Calculated properties

- Si₀.₅Ge₀.₅(100)-(2×1):Cl (one Cl per dimer atom), etch step (*Ge)(*Si)GeCl2 + HCl(g) → (*Ge)GeCl3 + *SiH (HCl breaking the Ge-Si back bond; once the site has reacted with 1 Cl2), Ge with initial-state bonds to Cl at 2.18 and 2.27 Å, to Si at 2.44 Å and to Ge at 2.52 Å, 2.44 Å bond cleaving, in a 1.22 nm² cell: HSE06-D3(BJ)//r2SCAN+rVV10 (remark: not checked against measurements; includes the strain of a crowded layer; one random arrangement of the alloy) E_ads = E(surface + reactant) − E(surface) − E(reactant) -0.19 eV, ΔE_rxn from isolated reactants to product 0.19 eV
- (0001)-oriented beta-Si₃N₄ with surface concentrations of 6.0 NH₂/nm2 and 6.0 NH/nm2, reaction N-H* + AlHMe2 → N-AlMe2* + H2 (first ligand exchange), simulation cell of area 1.50 nm²: HSE06-D3(BJ)//r2SCAN+rVV10 with a ωB97M-V cluster correction (remark: not checked against measurements) E(pre-reaction complex) − E(surface) − E(gas-phase reactant) -1.63 eV, ΔE_rxn (separated reactants → separated products) -1.13 eV, reaction energy from isolated reactants to adsorbed products (before desorption) -1.22 eV, ΔE for desorption of the volatile product 0.09 eV
- a-SiO₂ slab with a surface OH concentration of 4.1 per nm², reaction (O)2AlCl* + H2O → (O)2Al(OH)* + HCl (co-reactant's ligand exchange; following O-H* + AlCl3 → O-AlCl2* + HCl and then O-H* + O-AlCl2* → (O)2AlCl* + HCl; the grafted Al is bonded to two O and one OH of the surface), simulation cell of area 1.45 nm²: HSE06-D3(BJ)//r2SCAN+rVV10 with a CCSD(T) cluster correction (remark: not checked against measurements; includes a rearrangement of the surface; one patch of a glass that a learned potential made) E(pre-reaction complex) − E(surface) − E(gas-phase reactant) -1.28 eV
- α-Al₂O₃(0001) slab with a fluorinated surface holding 10.2 F per nm², ligand transfer F* + BCl3 → Cl* + BFCl2, which hands Cl to a top Al atom (originally bonded to 2 O and 2 F), cell area 1.37 nm²: RPBE//r2SCAN+rVV10 (remark: not checked against measurements; the starting site has a lower form) E_ads of the reactant prior to reaction (more negative = stronger binding) 0.49 eV, ΔE_rxn (separated reactants → separated products) -0.29 eV, reaction energy from the separated reactants to the adsorbed products, before desorption 0.21 eV, desorption energy of the gaseous reaction product -0.49 eV
- clean germanium (001) surface with a 2×1 reconstruction, reaction SiH2I2(g) → SiH2I* + I* (dissociative adsorption; the two halves go to facing atoms of two dimer rows) at whichever two nearby dimer atoms give the lowest path (bare Ge and bare Ge), surface supercell of 2.56 nm²: RPBE//r2SCAN+rVV10 (remark: not checked against measurements) adsorption energy before reaction, E(adsorbed) − E(separated) 0.13 eV, energy of reaction, from isolated reactants to product -0.79 eV, energy of the product at the best site found, relative to the separated reactants -1.15 eV
- bare Si(100)-p(2×2) with asymmetric dimers, reaction SiMe3(NHSiMe3) → SiMe3* + NHSiMe3* (dissociative adsorption), simulation cell of area 1.18 nm²: r2SCAN+rVV10 (remark: not checked against measurements) E(pre-reaction complex) − E(surface) − E(gas-phase reactant) -1.09 eV, reaction energy ΔEr with respect to the isolated reactants -2.58 eV
- 4H-SiC(0001):OH, one OH group per outermost Si, reaction O-H* + TiCl4 → O-TiCl3* + HCl (first ligand exchange), simulation cell of area 0.98 nm²: r2SCAN+rVV10 (remark: not checked against measurements; on the hexagonally stacked one of this polytype's two terraces) E(pre-reaction complex) − E(surface) − E(gas-phase reactant) -0.42 eV, ΔE_rxn (separated reactants → separated products) -0.26 eV, reaction energy ΔE at the best site sampled, with reactants and products at infinite separation -0.49 eV, reaction energy from isolated reactants to adsorbed products (before desorption) -0.62 eV, ΔE for desorption of the volatile product 0.36 eV
- pristine TiN(100) surface, reaction SiCl4 → SiCl3* + Cl* (dissociative adsorption), surface supercell of 1.16 nm²: r2SCAN+rVV10 (remark: not checked against measurements) adsorption energy before reaction, E(adsorbed) − E(separated) -2.17 eV, energy of reaction, from isolated reactants to product -2.45 eV, energy of the product at the best site found, relative to the separated reactants -2.69 eV
- hydroxylated MgO(111), with 13.1 bridging OH per nm², reaction O-H* + Ti(NMe2)4 → O-Ti(NMe2)3* + HNMe2 (first ligand exchange), simulation cell of area 0.91 nm²: HSE06-D3(BJ)//r2SCAN+rVV10 (remark: not checked against measurements) E(pre-reaction complex) − E(surface) − E(gas-phase reactant) -1.10 eV, ΔE_rxn (separated reactants → separated products) -1.46 eV, reaction energy ΔE at the best site sampled, with reactants and products at infinite separation -1.49 eV, reaction energy from isolated reactants to adsorbed products (before desorption) -1.42 eV, ΔE for desorption of the volatile product -0.04 eV
- uncovered Al(111) surface, reaction W(CO)6 → W(CO)5* + CO* (dissociative adsorption), surface supercell of 1.10 nm²: r2SCAN+rVV10 (remark: not checked against measurements) adsorption energy before reaction, E(adsorbed) − E(separated) -0.36 eV, energy of reaction, from isolated reactants to product -0.19 eV, energy of the product at the best site found, relative to the separated reactants -0.62 eV
- hydroxylated monoclinic HfO₂(1̄11) with 2.3 terminal and 2.3 bridging OH/nm², reaction O-H* + NiCp2 → O-Ni(C5H5)* + CpH (first ligand exchange), surface supercell of 1.31 nm²: ωB97M-V//r2SCAN+rVV10 (remark: not checked against measurements) adsorption energy before reaction, E(adsorbed) − E(separated) -0.95 eV, overall reaction energy at the best site found, separated reactants to separated products -0.03 eV, reaction energy from separated reactants to adsorbed products, before desorption -0.35 eV
- clean rutile TiO₂(110), reaction H2O → OH* + H* (dissociative adsorption), surface supercell of 1.15 nm²: HSE06-D3(BJ)//r2SCAN+rVV10 (remark: not checked against measurements; sensitive to the slab's thickness) adsorption energy before reaction, E(adsorbed) − E(separated) -1.06 eV, energy of reaction, from isolated reactants to product -1.22 eV
- clean GaAs(111)A-2×2, reaction Zn(CH3)2(g) → ZnCH3* + CH3* (dissociative adsorption; ZnCH3 goes to the As atom and CH3 to the Ga atom) at two bonded surface atoms (bare Ga and bare As), 1.66 nm² cell: r2SCAN+rVV10 (remark: not checked against measurements) adsorption energy before reaction, E(adsorbed) − E(separated) -0.50 eV, energy of reaction, from isolated reactants to product -1.72 eV
- clean Ge(001)-2×1, reaction NH3(g) → NH2* + H* (dissociative adsorption; NH2 goes to the Ge atom and H to the Sn atom) at the two atoms of one dimer (bare Ge and bare Sn), 2.56 nm² cell: rev-vdW-DF2//r2SCAN+rVV10 (remark: not checked against measurements) adsorption energy before reaction, E(adsorbed) − E(separated) -1.03 eV, energy of reaction, from isolated reactants to product -0.26 eV
- otherwise bare GaN(101̄0), reaction N2H4(g) + C2H5* → N2H3* + C2H6(g) (exchange with a surface group; the molecule's H atom bonds to the surface group's C atom, and the rest of the molecule stays on the surface) at a surface Ga atom, H on an adjacent N, 1.32 nm² surface cell: rev-vdW-DF2//r2SCAN+rVV10 (remark: not checked against measurements) adsorption energy before reaction, E(adsorbed) − E(separated) -1.99 eV, ΔE_rxn from the separated reactants to the separated products -0.56 eV, reaction energy from separated reactants to adsorbed products, before desorption -0.88 eV, energy cost of desorbing the gaseous product from the surface 0.31 eV
- hydroxylated wurtzite ZnO(0001) with 5.6×10¹⁴ cm⁻² bridging OH groups, reaction O-H* + Ti(OiPr)4 → O-Ti(OiPr)3* + iPrOH (first ligand exchange), surface supercell of 1.08 nm²: r2SCAN+rVV10 (remark: not checked against measurements; the polar slab has an unscreened field) adsorption energy before reaction, E(adsorbed) − E(separated) -2.74 eV, ΔE_rxn from the separated reactants to the separated products -1.78 eV, reaction energy from separated reactants to adsorbed products, before desorption -2.10 eV, energy cost of desorbing the gaseous product from the surface 0.32 eV
- AlN(0001̄) covered with H, reaction SiH2Cl2(g) + H* → SiH2Cl* + HCl(g) (exchange with a surface group; the molecule's Cl atom bonds to the surface group's H atom, and the rest of the molecule stays on the surface) at a surface N atom, top layer 75% H-covered, surface cell of 1.00 nm²: rev-vdW-DF2//r2SCAN+rVV10 (remark: not checked against measurements) E(pre-reaction complex) − E(surface) − E(gas-phase reactant) -1.51 eV, ΔE_rxn (separated reactants → separated products) 0.17 eV, reaction energy from isolated reactants to adsorbed products (before desorption) -0.11 eV, ΔE for desorption of the volatile product 0.28 eV